Computed values

tetragonal ordered TaNiAl0.5In0.5 in P-4m2, #115 by SevenNet-l3i5 (machine-learned potential) -> G_Hill 14.38 GPa, Young's modulus (Voigt–Reuss–Hill average) 41.62 GPa, elastic modulus C11 154.6 GPa, elastic modulus C12 144.6 GPa, elastic modulus C13 91.76 GPa, elastic modulus C33 218.8 GPa
rhombohedral YNi4SnAl2 intermetallic in R-3m, #166 by MACE-MPA-0 (machine-learned potential) -> G_Hill 32.93 GPa, Young's modulus (Voigt–Reuss–Hill average) 87.92 GPa, elastic modulus C11 172.1 GPa, elastic modulus C12 75.36 GPa, elastic modulus C13 61.02 GPa, elastic modulus C33 98.88 GPa
tetragonal Y2RuPt3Si4 (yttrium ruthenium platinum silicide) in P-4m2, #115 by SevenNet-l3i5 (machine-learned potential) -> G_Hill 40.39 GPa, Young's modulus (Voigt–Reuss–Hill average) 111.7 GPa, elastic modulus C11 209.1 GPa, elastic modulus C12 116.3 GPa, elastic modulus C13 139.8 GPa, elastic modulus C33 224.2 GPa
orthorhombic MnRu3 intermetallic in Pmmn, #59 by SevenNet-0 (machine-learned potential) -> G_Hill 35.47 GPa, Young's modulus (Voigt–Reuss–Hill average) 102.0 GPa, polycrystalline Poisson's ratio ν (Hill average) 0.439, polycrystalline P-wave velocity 5.400 km s⁻¹, polycrystalline shear wave velocity 1.787 km s⁻¹, Debye temperature from elastic wave velocities 255.0 K
orthorhombic Ta6MoW4Cu intermetallic in Imm2, #44 by MACE-MPA-0 (machine-learned potential) -> G_Hill 90.77 GPa, Young's modulus (Voigt–Reuss–Hill average) 245.0 GPa, polycrystalline Poisson's ratio ν (Hill average) 0.349, polycrystalline P-wave velocity 4.898 km s⁻¹, polycrystalline shear wave velocity 2.357 km s⁻¹, Debye temperature from elastic wave velocities 308.2 K
orthorhombic MoCo intermetallic in Pnma, #62 by MACE-MPA-0 (machine-learned potential) -> G_Hill 78.55 GPa, Young's modulus (Voigt–Reuss–Hill average) 211.6 GPa, polycrystalline Poisson's ratio ν (Hill average) 0.347, polycrystalline P-wave velocity 5.801 km s⁻¹, polycrystalline shear wave velocity 2.811 km s⁻¹, Debye temperature from elastic wave velocities 400.6 K
orthorhombic LaGd5IrSe2 (lanthanum gadolinium iridium selenide) in Amm2, #38 by MACE-MPA-0 (machine-learned potential) -> G_Hill 20.68 GPa, Young's modulus (Voigt–Reuss–Hill average) 55.70 GPa, polycrystalline Poisson's ratio ν (Hill average) 0.347, polycrystalline P-wave velocity 3.144 km s⁻¹, polycrystalline shear wave velocity 1.523 km s⁻¹, Debye temperature from elastic wave velocities 171.1 K
cubic TaNi7 intermetallic in Fm-3m, #225 by EAM (force field) -> G_Hill 89.55 GPa, Young's modulus (Voigt–Reuss–Hill average) 233.4 GPa, elastic modulus C11 272.3 GPa, elastic modulus C12 160.0 GPa, elastic modulus C44 122.5 GPa, polycrystalline Poisson's ratio ν (Hill average) 0.303
rhombohedral In2Ga2N3As in R3m, #160 by PET-OMAD-S (machine-learned potential) -> G_Hill 39.45 GPa, Young's modulus (Voigt–Reuss–Hill average) 105.9 GPa, elastic modulus C11 164.9 GPa, elastic modulus C12 92.69 GPa, elastic modulus C13 69.22 GPa, elastic modulus C33 214.7 GPa
orthorhombic Y6CdIn5 intermetallic in Cmmm, #65 by MACE-MPA-0 (machine-learned potential) -> G_Hill 21.62 GPa, Young's modulus (Voigt–Reuss–Hill average) 57.83 GPa, polycrystalline Poisson's ratio ν (Hill average) 0.337, polycrystalline P-wave velocity 3.744 km s⁻¹, polycrystalline shear wave velocity 1.855 km s⁻¹, Debye temperature from elastic wave velocities 207.0 K
orthorhombic ordered Mg0.5Cd0.5S0.75Se0.25 in Cmm2, #35 by DFT (r2SCAN) -> G_Hill 18.26 GPa, Young's modulus (Voigt–Reuss–Hill average) 49.58 GPa, polycrystalline Poisson's ratio ν (Hill average) 0.357, polycrystalline P-wave velocity 4.681 km s⁻¹, polycrystalline shear wave velocity 2.205 km s⁻¹
monoclinic AlTa2W8 intermetallic in C2/m, #12 by PET-MAD-S 1.6 (machine-learned potential) -> G_Hill 97.42 GPa, Young's modulus (Voigt–Reuss–Hill average) 252.6 GPa, polycrystalline Poisson's ratio ν (Hill average) 0.296, polycrystalline P-wave velocity 4.404 km s⁻¹, polycrystalline shear wave velocity 2.369 km s⁻¹, Debye temperature from elastic wave velocities 311.4 K